DFT results

1. Sb<sub>2</sub>CO<sub>5</sub> (Imm2, #44): PBE+D3(BJ) directionally averaged hole effective mass (harmonic mean) 1.568 m₀
2. GaAlO<sub>3</sub> (gallium aluminum oxide) (Pmn2<sub>1</sub>, #31): LDA (remark: doubtful) directionally averaged hole effective mass (harmonic mean) 2.384 m₀
3. rock salt NaH, ε = +2.4% along [001], all other strain components zero: PBEsol (remark: doubtful) directionally averaged hole effective mass (harmonic mean) 1.402 m₀
4. Cd<sub>2</sub>SSe (P-4m2, #115), -3.6% (001) biaxial strain: PBE+rVV10L directionally averaged hole effective mass (harmonic mean) 0.181 m₀
5. Cs3Na2Br5 (I4/mmm): r2SCAN (remark: doubtful) directionally averaged hole effective mass (harmonic mean) 2.035 m₀
6. TiPtS<sub>4</sub> (titanium platinum sulfide) (P2/m, #10): PBE+D3(BJ) (remark: doubtful: the gap is so narrow that the bands may be inverted) directionally averaged hole effective mass (harmonic mean) 0.425 m₀
7. Sr3HfTiO7 (I4mm): WC directionally averaged hole effective mass (harmonic mean) 1.387 m₀
8. AgSbO<sub>2</sub> (P4mm, #99): PBE+D3(BJ) directionally averaged hole effective mass (harmonic mean) 0.652 m₀